Simulation summary

intermetallic GdScZn4 (space group P6/mmm) | DFT-r2SCAN | average Bader charge of Gd: 1.48 e | average Bader charge of Sc: 1.50 e | average Bader charge of Zn: -0.75 e
cerium zinc germanide CeZnGe (space group P6_3/mmc) | DFT-r2SCAN | average Bader charge of Ce: 1.45 e | average Bader charge of Zn: -0.27 e | average Bader charge of Ge: -1.18 e
titanium oxide Ti5O8 (space group P1) | r2SCAN+U | average Bader charge of Ti: 2.11 e | average Bader charge of O: -1.32 e
Sr2RhNbO6 (space group Fm-3m) | DFT-r2SCAN | average Bader charge of Sr: 1.65 e | average Bader charge of Rh: 1.47 e | average Bader charge of Nb: 2.79 e | average Bader charge of O: -1.26 e
Y3CS2 (space group C2/m) | DFT-r2SCAN | average Bader charge of Y: 1.82 e | average Bader charge of C: -2.35 e | average Bader charge of S: -1.55 e
intermetallic YZrRh (space group Pnma) | DFT-r2SCAN | average Bader charge of Y: 1.50 e | average Bader charge of Zr: 1.16 e | average Bader charge of Rh: -2.66 e
cesium calcium plutonium oxide Cs2CaPu3O12 (space group P-1) | r2SCAN+U | average Bader charge of Cs: 0.93 e | average Bader charge of Ca: 1.65 e | average Bader charge of Pu: 2.77 e | average Bader charge of O: -0.99 e
intermetallic Pt12AuIn3 (space group P4/mmm) | DFT-r2SCAN | average Bader charge of Pt: -0.30 e | average Bader charge of Au: 0.06 e | average Bader charge of In: 1.16 e
intermetallic V2ZnGa (space group P4/mmm) | DFT-r2SCAN | average Bader charge of V: 0.63 e | average Bader charge of Zn: -0.57 e | average Bader charge of Ga: -0.69 e
intermetallic YPtAg2 (space group I4/mmm) | DFT-r2SCAN | average Bader charge of Y: 1.75 e | average Bader charge of Pt: -1.22 e | average Bader charge of Ag: -0.26 e
cesium rubidium manganese chloride Cs3RbMn2Cl9 (space group P-3m1) | r2SCAN+U+rVV10 | average Bader charge of Cs: 0.88 e | average Bader charge of Rb: 0.85 e | average Bader charge of Mn: 1.54 e | average Bader charge of Cl: -0.73 e
beta-MgSO4 | DFT-r2SCAN | average Bader charge of Mg: 1.79 e | average Bader charge of S: 4.11 e | average Bader charge of O: -1.48 e